{"formula": "a-SiO2 with OH (reconstructed)", "case": "recoil ejection of Si(OH) from the surface, 1.45 nm² cell, 0 K, one simulation of a 25.65 eV kick along the outward normal to the whole Si(OH) unit, which is anchored by 3 Si-O bonds and whose Si sits 1.69 Å below the top atom", "xc": "r2SCAN molecular dynamics", "remark": "a learned potential made the glass", "force pulling the Si(OH) back (at 5.13 fs) [eV/Å]": 9.70, "force pulling the Si(OH) back (at 10.38 fs) [eV/Å]": 11.83, "force pulling the Si(OH) back (at 17.06 fs) [eV/Å]": 6.98, "force pulling the Si(OH) back (at 24.55 fs) [eV/Å]": 6.22, "force pulling the Si(OH) back (at 33.16 fs) [eV/Å]": 3.53, "force pulling the Si(OH) back (at 43.54 fs) [eV/Å]": 2.31}